r2SCAN+rVV10 predicts that a single Ta adatom at a square-microfacet (A-type) step on the Hf(0001) surface (remark: this method missed its lab check on metal adatoms; the program warned about an electronic state; functionals disagree on its spin; the slab's magnetism may be an artefact) has an E$_{ad}$ at the lower side of the step edge (isolated-atom reference, negative = stable) of -6.870 eV.

r2SCAN predicts that Ni$_2$Al$_3$ (P$\bar{3}$m1) (D513 structure, in tension along [0001], other stresses relaxed) has a transverse strain ε$_⊥$ orthogonal to [2$\bar{1}$$\bar{1}$0] and the load under an applied tensile strain of 1% of -0.2 %, a transverse strain ε$_⊥$ orthogonal to [2$\bar{1}$$\bar{1}$0] and the load under an applied tensile strain of 2.5% of -0.5 %, a transverse strain ε$_⊥$ orthogonal to [2$\bar{1}$$\bar{1}$0] and the load under an applied tensile strain of 5% of -1.0 %, a transverse strain ε$_⊥$ orthogonal to [2$\bar{1}$$\bar{1}$0] and the load under an applied tensile strain of 7.5% of -1.4 %, a transverse strain ε$_⊥$ orthogonal to [2$\bar{1}$$\bar{1}$0] and the load under an applied tensile strain of 10% of -1.9 % and a transverse strain ε$_⊥$ orthogonal to [2$\bar{1}$$\bar{1}$0] and the load under an applied tensile strain of 12.5% of -2.4 %.

ωB97M-V//ωB97X-D3(BJ) gives the reaction of GeClF$_3$ with HF to form GeF$_4$ and HCl in the gas phase (remark: this method missed its lab check on activation energies) a 298 K activation enthalpy for the singlet channel measured from the separated-reactant asymptote of 88.6 kJ/mol.

CCSD(T) with measured sublimation enthalpies and rev-vdW-DF2's formation energy of the solid gives the reaction 5 Ti(N(CH3)2)2Cl2(g) + 22 SiHCl3(g) → Ti5Si3(s) + 19 SiCl4(g) + 10 CH3NCH2(g) + 16 H2(g) a ΔH$_r$ at 298 K of 14.13 eV.

HSE06 on r2SCAN geometries predicts that an O atom (bonded to 2 In and 1 Zn; 2.90 Å from the defect) at an O vacancy holding one H (charge +1; as H on metal; the missing O was bonded to 4 Zn; nearest metals Zn at 1.9 Å, Zn at 2.0 Å, Zn at 2.1 Å, Zn at 2.7 Å and Zn at 3.4 Å) in amorphous indium-zinc oxide (1:3 In:Zn) (remark: such values missed their lab check; a learned potential made the glass) has an oxygen-17 quadrupolar coupling C_Q of 4.39 MHz.

RPBE gives Si diffusion along the Σ3 (112)[1-10] symmetric tilt grain boundary in fcc Ir (remark: the same calculation in r2SCAN missed its lab check) a diffusion activation energy along [1$\bar{1}$0], including any defect formation of 2.10 eV and a diffusion activation energy along [11$\bar{1}$], including any defect formation of 2.57 eV.

r2SCAN with semicore states gives an O atom (bonded to 3 Ga at 1.86 to 1.92 Å) (the higher in coupling of 2 such) in amorphous Ga2O3 (defect-free, quenched sample 6) (remark: such values missed their lab check; a learned potential made the glass) an oxygen-17 quadrupolar coupling C_Q of 6.00 MHz.

HSE06 gives polar orthorhombic (Pca21) ZrO2 with Zn on 6.25% of the cation sites and W on 6.25% of the cation sites (stress-free, one quasi-random Zr28Zn2W2O64 cell) (remark: not checked against measurements) a Hill average of the bulk modulus, K$_H$ of 160 GPa and a G$_H$ of 86 GPa.

ωB97X-D3(BJ) gives gaseous GaCpMe2⁻ (doublet, anion of: (cyclopentadienyl)dimethylgallium) a min. Hirshfeld spin on one Me ligand of 0.09 and a highest Hirshfeld-integrated spin density on a single methyl ligand of 0.10.

transition-state theory on rev-vdW-DF2 on r2SCAN+rVV10 geometries gives one H2O molecule in amorphous-phase ZrSiO$_4$ (remark: not checked against measurements; a learned potential made the glass; may hold only below about 10^-7 Pa; for the intact gas, which may also react with the glass; uncertain by an order of magnitude or more; a real film may be far more permeable; in some cells one of the path's saddles is unconfirmed, so the barrier may be too low, or a lower path may be missing) a log10 P (P in mol m⁻¹ s⁻¹ Pa⁻¹, dilute gas, 25 °C, median of 5 cells) of -27.3.

PBE0-D3(BJ) predicts that the gas-phase reaction RhCl(PF3)2 + SiH4 → RhH(PF3)2 + SiH3Cl (remark: not checked against measurements) has a reaction entropy at 298 K and 1 bar of 25 J/(mol K).

HSE06 predicts that a silicon vacancy near the interface between SiO$_2$ and Si(001) in model 3 (7.6 Å into the Si from interface 1, at a site bonded to 4 Si) (remark: one site in one model; one charge is only metastable; this method missed its lab check) has a (+2/+1) charge transition level above the Si VBM of -0.24 eV, a depth of the (+2/+1) transition level below the Si conduction band edge of 1.37 eV, a (+2/+1) charge transition level above the VBM of amorphous SiO$_2$ of 3.17 eV and a trap level (+2/+1) below E$_C$ of a-SiO$_2$ of 4.30 eV.